Within Meep, on r2SCAN, AlWSi (space group P3112) is found to have a WGP ER (λ = 365 nm) of 36.2 dB and a wire-grid transmission for the passed polarisation at 365 nm of 61 %.
Within Meep, on r2SCAN with the gap of HSE06, Ta3Nb3V2Ir8Ge8 (space group P-4) (remark: a lower bound) is found to have a WGP ER (λ = 365 nm) of 67.6 dB.
Sc3Zr2N4 (space group R-3m) was studied in Meep, on r2SCAN, where its WGP ER (λ = 365 nm) equals 7.4 dB and its wire-grid transmission for the passed polarisation at 365 nm equals 66 %.
Within Meep, on r2SCAN, TiWP2 (space group P-6m2) is found to have a WGP ER (λ = 365 nm) of 30.3 dB and a wire-grid transmission for the passed polarisation at 365 nm of 65 %.
Within Meep, on r2SCAN, Ir3ScH (space group Pm-3m) (gap: HSE06, wavelength: 365, period: 100, width: 30, height: 150) is found to have a WGP ER (λ = 365 nm) of 46.3 dB and a wire-grid transmission for the passed polarisation at 365 nm of 60 %.
Within Meep, on r2SCAN with the gap of HSE06, Nb3YO6 (space group P6322) is found to have a WGP ER (λ = 365 nm) of 16.5 dB and a wire-grid transmission for the passed polarisation at 365 nm of 74 %.
delafossite FeCuO2 (space group R-3m) (gap: own, wavelength: 365, period: 100, width: 30, height: 150) was studied in Meep, on r2SCAN+U, where its WGP ER (λ = 365 nm) equals 16.1 dB and its wire-grid transmission for the passed polarisation at 365 nm equals 72 %.
Within Meep, on r2SCAN+U, CuLiO2 (space group C2/m) (gap: own, wavelength: 365, period: 100, width: 30, height: 150) is found to have a WGP ER (λ = 365 nm) of 19.1 dB and a wire-grid transmission for the passed polarisation at 365 nm of 64 %.
Within Meep, on r2SCAN with the gap of HSE06, PtSi3P4 (space group I-42m) is found to have a WGP ER (λ = 365 nm) of 46.0 dB and a wire-grid transmission for the passed polarisation at 365 nm of 61 %.
Within Meep, on r2SCAN with the gap of HSE06, IrSbTe (space group P213) is found to have a WGP ER (λ = 365 nm) of 52.4 dB and a wire-grid transmission for the passed polarisation at 365 nm of 56 %.
Within Meep, on r2SCAN+rVV10 with the gap of HSE06, Ru5Zn2Te12 (space group Pmn21) (gap: HSE06, wavelength: 365, period: 100, width: 30, height: 100) is found to have a WGP ER (λ = 365 nm) of 36.2 dB and a wire-grid transmission for the passed polarisation at 365 nm of 70 %.
Ga10Pt3Ru3 (space group P-4n2) was studied in Meep, on r2SCAN, where its WGP ER (λ = 365 nm) equals 42.1 dB and its wire-grid transmission for the passed polarisation at 365 nm equals 62 %.
TiWSi4 (space group F222) (gap: HSE06, wavelength: 365, period: 100, width: 30, height: 150) was studied in an index that was given by hand (remark: a lower bound, with an index that was given by hand), where its WGP ER (λ = 365 nm) equals 67.6 dB.
Re2W3C2N (space group P-6m2) (gap: HSE06, wavelength: 365, period: 100, width: 30, height: 150) was studied in Meep, on PBEsol, where its WGP ER (λ = 365 nm) equals 54.3 dB and its wire-grid transmission for the passed polarisation at 365 nm equals 57 %.
IrNiFe2TaTi3As4 (space group P2221) was studied in Meep, on r2SCAN with the gap of HSE06, where its WGP ER (λ = 365 nm) equals 54.0 dB and its wire-grid transmission for the passed polarisation at 365 nm equals 58 %.
ZnMgSrSb2 (space group P3m1) was studied in Meep, on r2SCAN with the gap of HSE06, where its WGP ER (λ = 365 nm) equals 55.8 dB and its wire-grid transmission for the passed polarisation at 365 nm equals 57 %.
Within Meep, on r2SCAN, Al4LaKSi4 (space group P-3m1) is found to have a WGP ER (λ = 365 nm) of 49.4 dB and a wire-grid transmission for the passed polarisation at 365 nm of 60 %.
Within Meep, on r2SCAN, Sn3InSb (space group Cc) is found to have a WGP ER (λ = 365 nm) of 40.3 dB and a wire-grid transmission for the passed polarisation at 365 nm of 63 %.
Within Meep, on r2SCAN, RuW3P4 (space group Pm) is found to have a WGP ER (λ = 365 nm) of 32.0 dB and a wire-grid transmission for the passed polarisation at 365 nm of 64 %.
Within Meep, on r2SCAN with the gap of G₀W₀@r2SCAN, Ir2CoVTaMgSb3 (space group Cm) (gap: G0W0, wavelength: 365, period: 100, width: 30, height: 150) is found to have a WGP ER (λ = 365 nm) of 42.8 dB and a wire-grid transmission for the passed polarisation at 365 nm of 62 %.
hexagonal NbSi2 (gap: HSE06, wavelength: 365, period: 100, width: 30, height: 150) was studied in Meep, on PBEsol, where its WGP ER (λ = 365 nm) equals 53.2 dB and its wire-grid transmission for the passed polarisation at 365 nm equals 57 %.
Within Meep, on r2SCAN, Ta2N (space group P42/mnm) is found to have a WGP ER (λ = 365 nm) of 31.5 dB and a wire-grid transmission for the passed polarisation at 365 nm of 66 %.
Within an index that was given by hand, Mo3N2 (space group R-3m) (gap: HSE06, wavelength: 365, period: 100, width: 30, height: 150) (remark: with an index that was given by hand) is found to have a WGP ER (λ = 365 nm) of 53.1 dB, a wire-grid transmission for the passed polarisation at 365 nm of 59 %, a n_film(365 nm) of 3.84 and an extinction coefficient k of the film at 365 nm of 2.60.
Ba3Sb2As2 (space group Fdd2) was studied in Meep, on r2SCAN with the gap of HSE06, where its WGP ER (λ = 365 nm) equals 20.8 dB and its wire-grid transmission for the passed polarisation at 365 nm equals 69 %.